First-principles data

crystal  system  method  remark  result
alpha-quartz silica  substitutional phosphorus impurity at the silicon site paired with a substitutional carbon impurity at the silicon site, charge +1  DFT-r2SCAN  -  Bader charge on a single O atom at 0.8 Å from the defect centre -1.47 e; Bader charge on a single O atom at 2.0 Å from the defect centre -1.36 e; avg. Bader charge (2 O sites, 2.4 Å from defect center) -1.37 e; Bader charge on a single O atom at 2.5 Å from the defect centre -1.59 e; Bader charge on a single O atom at 2.9 Å from the defect centre -1.58 e; Bader charge on a single O atom at 3.1 Å from the defect centre -1.59 e
bare monoclinic ZrO2(-111)  surface O atom (bonded to 2 Zr, and to Cl of the adsorbate; 0.1 Å above the adsorbate-free surface's top heavy atom) beside reacted Cl2 (split into Cl (on O) and Cl (on Zr)), coverage 0.75 per nm²  r²SCAN on r²SCAN+rVV10 geometries  other products may be lower  initial-state Bader charge of O (no core hole) -0.93 e
bare α-Al2O3(0001)  surface O atom (bonded to 5 Al; 2.2 Å below the adsorbate-free surface's top heavy atom; one of 2 alike) beside reacted InMe3 (split into CH3In (on O) and 2 × CH3 (on Al)), coverage 0.73 per nm²  r²SCAN on r²SCAN+rVV10 geometries  other products may be lower  initial-state Bader charge of O (no core hole) -1.70 e; atoms-in-molecules (AIM) charge on O with the core vacancy present and its charge counted -0.99 e; highest minus lowest initial-state O 1s core-level shift (CLS) among like atoms 0.06 eV
hydroxylated monoclinic HfO2(-111), with 2.3 terminal OH and 2.3 bridging OH per nm²  surface O atom (bonded to 2 Hf, and to Hf of the adsorbate; 0.6 Å below the adsorbate-free surface's top heavy atom) beside the adsorbed product of the step O-H* + HfBr4 → O-HfBr3* + HBr, coverage 0.76 per nm²  r²SCAN on r²SCAN+rVV10 geometries  the product may have lower forms  initial-state Bader charge of O (no core hole) -1.27 e; atoms-in-molecules (AIM) charge on O with the core vacancy present and its charge counted -0.78 e